GaHfO3 (P-31m, no. 162) / HSE / calculated Eg^dir: 4.41 eV / calculated Eg^SOC: 3.81 eV
K4MgWN4 (I222) / r²SCAN / mean atomic volume: 19 Å³/atom
charge-ordered AlV2O4 / r²SCAN (remark: 79% if the elements aren't told apart) / fractional area of the dominant set of symmetry-equivalent faces on the Wulff polyhedron: 46 %
NaCdInI2Br2 (Pnma, no. 62) / r²SCAN / incompressibility: 17 GPa
Ti2GaAl4Ge (Cmmm) / GGA-PBEsol / formation energy per atom: -0.4 eV atom⁻¹
Bi2MgTe4 (C2/m, no. 12) / r²SCAN+rVV10 / mass per unit volume: 6.74 g/cm³ / E_hull (compound itself excluded from the hull): 19 meV atom⁻¹ / E_coh: 2.88 eV atom⁻¹
Mg3In3Bi(010) (Cmmm, no. 65) / r²SCAN+rVV10 / surface energy: 0.4 J/m²
CsScAu2Sb2 (P6_3/mmc, no. 194) / r²SCAN / formation energy per atom: -0.7 eV atom⁻¹
Ag15HgMoO4(AsO4)(SO4)2Te4 (P1, no. 1) / r²SCAN / shear modulus of elasticity: 16 GPa / E: 42 GPa
Ag3CrF6(01-12) (R-3c, no. 167) / r²SCAN / ΔE_ads(CO) at the r²SCAN level: -0.97 eV
Ag7S4 (P2_1, no. 4) / r²SCAN / mass per unit volume: 6.57 g/cm³ / E_hull (compound itself excluded from the hull): 48 meV atom⁻¹ / E_coh: 2.97 eV atom⁻¹ / D(EF): 0.42 per eV per atom
MnAg3Au2 (C2/m, no. 12) / r²SCAN / mass per unit volume: 12.50 g/cm³ / E_hull (compound itself excluded from the hull): 47 meV atom⁻¹ / E_coh: 3.21 eV atom⁻¹ / D(EF): 0.29 per eV per atom
Sr2ZrGeO6 (I4/m, no. 87), H_i / SCAN / H-induced change in net cell magnetic moment (one atom added): 1 Bohr magnetons
NiPdSi2 (P21/m), neutral Ni vacancy, Ni-rich / r²SCAN / energy of formation: 1.8 eV
Bi3PtGe2O11 (Pnnn, no. 48) / r²SCAN / formation energy per atom: -1.3 eV atom⁻¹
Rb3CuZn2Mo4O16(312) (I-42d, no. 122), on: cation / r²SCAN / cation-site H2O adsorption energy: -1.14 eV / cation-site NH3 adsorption energy: -1.31 eV / adsorption energy difference (H2O minus NH3) at a metal or metalloid cation site: 0.17 eV